DFT results

crystal, symmetry, system, functional, remark, result
Mg4Zr5(100), "I4/mmm, no. 139", thickness t = 4.7 Å, vdW-DF3-opt1, doubtful: it includes the strain energy of another functional's geometry, E_surf 1.57 J m⁻²
Ga4B2N4AsP, "Cm, no. 8", -, hybrid DFT (HSE06), -, calculated VBM–CBM gap 1.84 eV
RbLi2F3(100), "Immm, no. 71", thickness t = 9.6 Å, HISS, -, VBM depth below vacuum 9.15 eV
InBi3Te4(100), "I4/mmm, no. 139", thickness t = 12.8 Å, SevenNet-l3i5 (machine-learned potential), -, E_surf 0.10 J m⁻²
YLuZr2Co2Ni2Al2, Pmm2, -, DFT (r2SCAN), -, mass per unit volume 7.232 g/cc; mean NN distance 2.549 Å; lattice parameter along the a axis 4.095 Å; lattice parameter b 5.273 Å; unit-cell edge length c 7.822 Å; average nearest-neighbor distance around Y (CN = 15) 3.096 Å
CaPtGa2, -, "slab cut parallel to the (010) plane, around 10 angstroms thick, outermost calcium swapped out for europium", DFT-PBEsol, -, mean NN distance 2.678 Å; geometric thickness (center to center of the outermost atoms) 8.621 Å; separation between a replacement atom and the closest atom in the rest of the thin film 3.068 Å
ordered In0.5Ga0.5S, "C2/c, no. 15", -, WC, -, θD^el 189.9 K
MnFe7Pt3Ni3, "P4mm, no. 99", -, SevenNet-0 (machine-learned potential), -, formation energy per atom -0.07 eV per atom